r2SCAN meta-GGA run on wurtzite AlN (P63mc), C on N's site next to interstitial H, charge +4, C1 symmetry, local vibrational mode: the 3rd highest of 4, a bend or wag of H across its bond to C (remark: the structure may be metastable in r2SCAN) finished: Δω_harm (¹²C→¹³C at defect C) = -4.3 1/cm, change in harmonic vibrational frequency upon ¹⁵N labeling of one ¹⁴N located 1.64 Å from the C of the defect = -2.0 1/cm
r2SCAN meta-GGA run on monoclinic ZrO2 (P21/c), C on O's site next to Sr on Zr's site, charge +2, at a 3-fold site of O, C1 symmetry, local vibrational mode: the 2nd highest of 3, an asymmetric O-C-O stretch (remark: its lab check passed, but had no case like this; the structure may be metastable in r2SCAN) finished: Δω_harm (¹²C→¹³C at defect C) = -31.4 1/cm, harmonic isotopic shift on replacing ¹⁶O with ¹⁸O at a site 1.32 Å from the defect's C = -16.3 1/cm
r2SCAN meta-GGA run on hafnium zirconate (HfZrO4) (Pc), H_i-Ti_Hf complex, polar orthorhombic phase, Hf and Zr in alternate (001) planes, charge 0, C1 symmetry, local vibrational mode: the highest of 3, mainly a stretch of O-H finished: harmonic frequency shift on replacing the defect's hydrogen with deuterium = -986.7 1/cm, harmonic isotopic frequency ratio ω_H/ω_D (D substituted for the H atom of the defect) = 1.375, harmonic isotopic shift on replacing ¹⁶O with ¹⁸O at a site 0.97 Å from the defect's H = -11.3 1/cm
r2SCAN meta-GGA run on 4H-carborundum (P6_3mc), O_i-Al_Si complex, 4H polytype, charge 0, Cs symmetry, local vibrational mode: the 2nd highest of 2, mostly of atoms other than the defect's O (remark: may lie within the host's longitudinal optical band) finished: Δν_harm (¹²C→¹³C, one C at 1.38 Å from defect O) = -29.4 1/cm
r2SCAN meta-GGA run on 2H-moly disulfide (P6_3/mmc), C_S-C_S complex, 2H polytype, at the measured lattice, charge 0, D3h symmetry, local vibrational mode: the 2nd highest of 5, shared by the defect's C and C, 2-fold degenerate finished: harmonic vibrational frequency shift on substituting ¹³C for both ¹²C atoms of the defect = -24.7 1/cm
r2SCAN meta-GGA run on α-quartz germanium(IV) oxide (P3_121), Si_Ge-Hf_Ge complex, charge 0, C1 symmetry, local vibrational mode: the 9th highest of 9, in a phonon gap (remark: its lab check passed, but had no case like this) finished: harmonic vibrational frequency shift on substituting ³⁰Si for the defect's ²⁸Si = -2.1 1/cm
r2SCAN meta-GGA run on cubic boron monoarsenide, H_i-C_As complex, charge 0, C3v symmetry, local vibrational mode: the 7th highest of 9, in a phonon gap (remark: its lab check passed, but had no case like this) finished: Δω_harm (¹²C→¹³C at defect C) = -2.6 1/cm
r2SCAN meta-GGA run on zinc blende ZnS (F-43m), H_i-Cl_S complex, charge 0, C2v symmetry, local vibrational mode: the 4th highest of 4, in a phonon gap (remark: its lab check passed, but had no case like this) finished: Δω (³⁵Cl → ³⁷Cl), harmonic, at the defect's Cl atom = -4.3 1/cm
r2SCAN meta-GGA run on wurtzite GaN (P63mc), B on Ga's site next to interstitial Be, charge 0, C1 but nearly Cs symmetry, local vibrational mode: the 11th highest of 13, in a phonon gap (remark: its lab check passed, but had no case like this) finished: Δω_harm (¹¹B→¹⁰B at defect B) = 2.2 1/cm
r2SCAN meta-GGA run on rhombohedral lanthanum aluminium oxide (R-3c), H_i-N_O complex, charge 0, C1 symmetry, local vibrational mode: the highest of 2, mainly a stretch of N-H finished: harmonic frequency shift on replacing the defect's hydrogen with deuterium = -969.4 1/cm, harmonic isotopic frequency ratio ω_H/ω_D (D substituted for the H atom of the defect) = 1.372, harmonic wavenumber shift Δν for ¹⁵N-for-¹⁴N substitution at the defect's nitrogen atom = -7.2 1/cm
r2SCAN meta-GGA run on monoclinic gallium sesquioxide, H_i-Ti_Ga complex, charge +1, at a 6-fold site of Ga, C1 symmetry, local vibrational mode: the 2nd highest of 2, a bend or wag of H across its bond to O finished: harmonic isotopic shift on replacing ¹⁶O with ¹⁸O at a site 0.98 Å from the defect's H = -1.9 1/cm
r2SCAN meta-GGA run on gallium monoarsenide (GaAs), V_Ga-Si_Ga complex, charge 0, Cs symmetry, local vibrational mode: the 2nd highest of 3 (remark: the ground state's spin is unsure) finished: harmonic vibrational frequency shift on substituting ³⁰Si for the defect's ²⁸Si = -9.9 1/cm
r2SCAN meta-GGA run on zinc monoxide (ZnO), Al_Zn-Ag_Zn complex, charge 0, C1 symmetry, local vibrational mode: the 5th highest of 8, mostly of atoms other than the defect's Al, in a phonon gap (remark: its lab check passed, but had no case like this) finished: harmonic isotopic shift on replacing ¹⁶O with ¹⁸O at a site 1.75 Å from the defect's Al = -6.4 1/cm
r2SCAN meta-GGA run on cubic scandium sesquioxide (Ia-3), H_i, charge -1, C3 symmetry, local vibrational mode: the 2nd highest of 2 finished: harmonic frequency shift on replacing the defect's hydrogen with deuterium = -229.5 1/cm, harmonic isotopic frequency ratio ω_H/ω_D (D substituted for the H atom of the defect) = 1.312
r2SCAN meta-GGA run on cubic yttrium sesquioxide, H_i-Hf_Y complex, charge -1, C1 symmetry, local vibrational mode: the 2nd highest of 3 finished: harmonic frequency shift on replacing the defect's hydrogen with deuterium = -312.0 1/cm, harmonic isotopic frequency ratio ω_H/ω_D (D substituted for the H atom of the defect) = 1.390
r2SCAN meta-GGA run on indium monophosphide (InP), P_In-C_P complex, charge -1, C3v symmetry, local vibrational mode: the 4th highest of 6, in a phonon gap (remark: its lab check passed, but had no case like this) finished: Δω_harm (¹²C→¹³C at defect C) = -0.4 1/cm
r2SCAN meta-GGA run on diamond (carbon), C_i-Al_C complex, charge -2, Cs symmetry, local vibrational mode: the highest of 5 found about its light atoms, mainly a stretch of C-C (remark: the defect has a further local mode, which wasn't calculated) finished: Δω_harm (¹²C→¹³C at defect C) = -36.6 1/cm, harmonic isotope shift ν(¹³C) − ν(¹²C) for one C neighbor 1.32 Å from the defect's C = -30.9 1/cm
r2SCAN meta-GGA run on o-hafnium(IV) oxide (Pca2_1), Ti_Hf-C_O complex, charge +2, at a 3-fold site of O, C1 symmetry, local vibrational mode: the only one (remark: its lab check passed, but had no case like this) finished: Δω_harm (¹²C→¹³C at defect C) = -26.9 1/cm
r2SCAN meta-GGA run on CuAu-type InGaAs2, Te_As-C_As complex, In and Ga in alternate (001) planes (the real alloy is mostly random), charge 0, Cs symmetry, local vibrational mode: the 3rd highest of 3 finished: Δω_harm (¹²C→¹³C at defect C) = -19.4 1/cm
r2SCAN meta-GGA run on 2H-tungsten(IV) sulfide (P6_3/mmc), H_i-Mo_W complex, 2H polytype, at the measured lattice, charge -1, Cs symmetry, local vibrational mode: the 2nd highest of 4, a bend or wag of H across its bond to S finished: harmonic frequency shift on replacing the defect's hydrogen with deuterium = -234.9 1/cm, harmonic isotopic frequency ratio ω_H/ω_D (D substituted for the H atom of the defect) = 1.395, Δω_harm (³²S → ³⁴S, one S at 1.45 Å from the defect H atom) = -0.5 1/cm
r2SCAN meta-GGA run on diamond-cubic Ge (Fd-3m), C on Ge's site next to S on Ge's site, at the measured lattice, charge +1, C3v symmetry, local vibrational mode: the 2nd highest of 2 finished: Δω_harm (¹²C→¹³C at defect C) = -10.3 1/cm